We ran one-shot HSE06 on r2SCAN+rVV10 orbitals and geometries on an unsupported (1̄01) nanosheet comprising 8 cationic layers of m-ZrO₂ (P21/c) (H₂O coverage of 4 per 35 Å² on each side) (remark: not checked against measurements; some molecules are loosely bound and turn easily; sensitive to the arrangement of H; the k-mesh can miss a band edge) and found that its average ionization potential of the two surfaces is 7.76 eV and its electron affinity averaged over both surfaces is 2.34 eV.